Calculated properties

Crystal & Symmetry & Case & Method & Remark & Result \\
\hline
tetragonal Rh$_3$Cu$_2$In & P4/mmm & - & r2SCAN & - & density of states within about 0.2 eV of the Fermi level 0.831 states/eV per atom; spin polarisation near the Fermi level -42.70 %; largest spin moment on one atom 0.898 μB; Drude plasma energy (mean over directions) 5.036 eV; Drude plasma energy (in the basal plane) 5.160 eV; Drude plasma energy (along c) 4.777 eV \\
cubic Ca$_3$AlO & Pm$\bar{3}$m & under uniaxial strain of -0.5% in the [110] direction & AM05 & doubtful: the k-mesh, or the interpolation on it, may be too coarse & energy relative to the unstrained cell 0.198 meV/atom; uniaxial stress, positive in tension -0.456 GPa \\